Within HSE12s, Zr$_{10}$Si$_7$ [P$\bar{3}$1m] is found to have a N(E) within ~0.4 eV of E$_F$ of 0.474 states/eV per atom.
Within DFT-HSE06, Au substituting for Ag in La3Pt7Ag2 [C2/m] (1 in 6) is found to have a N(E) within ~0.4 eV of E$_F$ of 0.427 states/eV per atom.